AgGaSiS4 (I-4)
functional: r2SCAN meta-GGA
remark: without LO-TO splitting
maximum zone-center phonon frequency (no LO-TO splitting): 523 cm^-1

Ba2Si5N8 (#31), hole transport
functional: HSE06 + SOC
Seebeck coefficient S at T = 900 K and doping concentration 1e+18 cm⁻³: 768 μV K⁻¹
Seebeck coefficient S at T = 900 K and doping concentration 1e+19 cm⁻³: 570 μV K⁻¹
Seebeck coefficient S at T = 900 K and doping concentration 1e+20 cm⁻³: 371 μV K⁻¹
Seebeck coefficient S at T = 900 K and doping concentration 1e+21 cm⁻³: 172 μV K⁻¹

InLaBa2O5 (#36)
functional: r2SCAN meta-GGA
remark: without LO-TO splitting
maximum zone-center phonon frequency (no LO-TO splitting): 541 cm^-1

SnRb2Si3O9 (#176)
functional: r2SCAN meta-GGA
rms displacement of O along c at 298 K: 0.106 Å
rms displacement of O perpendicular to c at 298 K: 0.096 Å

Ag2SiTe2Se (#36)
functional: r2SCAN and r2SCAN+rVV10
refractive index na (E ∥ a): 3.127
n (E ∥ b): 2.983
refractive index for light polarized along the c axis: 3.234

La6MgSn2S14 (P3)
functional: r2SCAN meta-GGA
remark: signs depend on the cell's orientation
d33 (SHG): 4.93 pm/V
d31 (SHG): -4.43 pm/V
d22 (SHG): 0.34 pm/V
d11 (SHG): -0.19 pm/V

rutile PbO2
functional: r2SCAN + SOC
remark: The undoped crystal's own electrons and holes change the coefficient by 10 μV/K or more up to 10²⁰ per cm³ at 300 K, up to 10²¹ at 600 K and up to 10²¹ at 900 K, and the second set's often at heavier doping and lower temperature too. Those values, of which some even have their sign reversed, hang on the overlap, and on giving electrons and holes the same relaxation time. r2SCAN can close a real gap
undoped Seebeck coefficient at 300 K in the density-of-states scattering model: -166 μV K⁻¹
undoped Seebeck coefficient at 600 K in the density-of-states scattering model: -97 μV K⁻¹
undoped Seebeck coefficient at 900 K in the density-of-states scattering model: -66 μV K⁻¹

PdSO3 (#11)
functional: r2SCAN+rVV10
specific heat cv at 298 K: 0.457 J g⁻¹ K⁻¹